First-principles data

Task: estimate the HSE result for cadmium selenide (CdSe) [R3m, No. 160].
Answer: theoretical widest gap near the Fermi level 1.571 eV and theoretical gap between filled and empty levels 1.571 eV
Experimentally, CdSe (phase not stated) has a band gap of 1.74 eV (direct, approximate).

Task: estimate the r²SCAN result for a neutral Na vacancy (VNa) (site 1 of 3) in Na$_{2}$MnSiSe$_{4}$ [P-4, No. 81] (32-atom host supercell).
Answer: theoretical widest gap near the Fermi level 1.797 eV and theoretical gap between filled and empty levels 0.000 eV

Task: estimate the HSE result for a neutral Fe vacancy (VFe) in beta-LiFePO$_{4}$ (28-atom host supercell).
Answer: theoretical widest gap near the Fermi level 1.362 eV, theoretical gap between filled and empty levels 1.111 eV, net spin moment of the cell 14 μB and largest spin moment on one atom 4.212 μB

Task: estimate the HISS result for monoclinic ZnWO$_{4}$.
Answer: theoretical widest gap near the Fermi level 5.333 eV and theoretical gap between filled and empty levels 5.333 eV